DFT results

MS0 predicts that the (010) facet of AuAg4Al (space group Cmmm) (film thickness 6.3 Å) has a computed band gap Eg of 0.00 eV.

HSE06 gives the (11-20) surface of GaAlSe3 (space group R3c) (6.4 Å film) (remark: doubtful: the cells may differ in a second way, such as a distortion that only some of them made, so their differences needn't come from the stated change) a computed band gap Eg of 1.67 eV.

PBEsol gives the (001) facet of scheelite EuVO4 (film thickness 5.7 Å) a computed band gap Eg of 0.00 eV.

HSE06 gives the (10-10) facet of D019 Ti3Al (film thickness 9.9 Å) a computed band gap Eg of 0.00 eV. When bulk Ti3Al (P63/mmc) is measured, the band gap is 0 eV (metallic, no gap).